Calculated properties

tetragonal Cs2TlCu2F7 in I4/mmm by hybrid DFT (HSE06) → largest unsigned sphere-projected magnetic moment among copper sites 0.83 μB